Computed values

crystal  symmetry  method  result
CrO5Se  P-1, No. 2  r2SCAN  elastic constant C44 79.0 GPa; elastic constant C55 82.6 GPa; elastic constant C66 53.1 GPa; elastic constant C14 15.6 GPa; elastic constant C15 1.1 GPa; elastic constant C16 40.3 GPa
C5H3NOS  P2_1/c, No. 14  r²SCAN+rVV10  elastic constant C44 6.1 GPa; elastic constant C55 6.8 GPa; elastic constant C66 1.7 GPa; elastic constant C15 0.3 GPa; elastic constant C25 -0.8 GPa; elastic constant C35 -3.0 GPa
BaO16Ti8  P-1, No. 2  r²SCAN+U  elastic constant C44 21.3 GPa; elastic constant C55 76.1 GPa; elastic constant C66 75.2 GPa; elastic constant C14 -14.4 GPa; elastic constant C15 -2.0 GPa; elastic constant C16 5.7 GPa
diyttrium trisulfide (Y2S3)  R-3c, No. 167  r²SCAN+rVV10  elastic constant C11 117 GPa; elastic constant C12 69.2 GPa; elastic constant C13 57.4 GPa; elastic constant C33 102 GPa; elastic constant C44 33.4 GPa; elastic constant C14 -2.5 GPa
AsSe2Zr2  R-3m, No. 166  r²SCAN+rVV10  elastic constant C11 140 GPa; elastic constant C12 36.3 GPa; elastic constant C13 18.2 GPa; elastic constant C33 57.7 GPa; elastic constant C44 16.2 GPa; elastic constant C14 -6.1 GPa
Cr2IrRu5  Amm2, No. 38  r2SCAN  elastic constant C44 166 GPa; elastic constant C55 144 GPa; elastic constant C66 137 GPa
high-pressure δ-divanadium pentoxide  -  r2SCAN  elastic constant C11 361 GPa; elastic constant C12 112 GPa; elastic constant C13 87.5 GPa; elastic constant C22 240 GPa; elastic constant C23 73.6 GPa; elastic constant C33 157 GPa
CuGaTi2  P4/mmm, No. 123  r2SCAN  elastic constant C11 175 GPa; elastic constant C12 97.3 GPa; elastic constant C13 110 GPa; elastic constant C33 187 GPa; elastic constant C44 109 GPa; elastic constant C66 75.4 GPa
GaNV3  Cmcm, No. 63  r2SCAN  elastic constant C11 281 GPa; elastic constant C12 108 GPa; elastic constant C13 101 GPa; elastic constant C22 205 GPa; elastic constant C23 93.2 GPa; elastic constant C33 354 GPa
SrCaMg2Au4  R-3m  r2SCAN  elastic constant C11 103 GPa; elastic constant C12 49.4 GPa; elastic constant C13 33.0 GPa; elastic constant C33 54.9 GPa; elastic constant C44 21.8 GPa; elastic constant C14 -3.2 GPa
Ag3PdY2  Pmm2, No. 25  r2SCAN  elastic constant C11 81.0 GPa; elastic constant C12 46.5 GPa; elastic constant C13 48.5 GPa; elastic constant C22 122 GPa; elastic constant C23 106 GPa; elastic constant C33 128 GPa
O4SnV  Cmmm, No. 65  r²SCAN+U  elastic constant C44 102 GPa; elastic constant C55 149 GPa; elastic constant C66 53.0 GPa
Al2Pt3Sr  P6/mmm, No. 191  r2SCAN  elastic constant C11 231 GPa; elastic constant C12 75.9 GPa; elastic constant C13 92.4 GPa; elastic constant C33 281 GPa; elastic constant C44 68.6 GPa
δ-InNi  -  r2SCAN  elastic constant C11 169 GPa; elastic constant C12 121 GPa; elastic constant C44 70.3 GPa
PtRh5Zn6  Cmmm, No. 65  r2SCAN  elastic constant C11 326 GPa; elastic constant C12 103 GPa; elastic constant C13 161 GPa; elastic constant C22 326 GPa; elastic constant C23 161 GPa; elastic constant C33 267 GPa
C12H16N2O12  P-1  r²SCAN+rVV10  elastic constant C24 -6.5 GPa; elastic constant C25 3.3 GPa; elastic constant C26 4.0 GPa; elastic constant C34 9.1 GPa; elastic constant C35 19.7 GPa; elastic constant C36 5.9 GPa